Calculated properties

According to PBE+D3, In2NP (R3m) has an average DOS within approximately ±0.2 eV of the Fermi level of 0.121 states/eV per atom.

According to r2SCAN+rVV10, Al2TaTi (Pmmm) has an average DOS within approximately ±0.2 eV of the Fermi level of 0.555 states/eV per atom and an avg. Fermi velocity v_F of 4.662 10⁵ m/s.

According to LDA, rock salt tantalum(IV) carbide has an average DOS within approximately ±0.2 eV of the Fermi level of 0.316 states/eV per atom and an avg. Fermi velocity v_F of 9.513 10⁵ m/s.

According to PBEsol+D3(BJ), AgIn4AuSn4 (C2) (+2.4% biaxial strain in the (010) plane) (remark: doubtful) has an average DOS within approximately ±0.2 eV of the Fermi level of 0.535 states/eV per atom.